First-principles data

We ran r²SCAN on the (111) surface plane of HfTa8MoGa2 (Cccm) and found that its work function φ is 3.81 eV.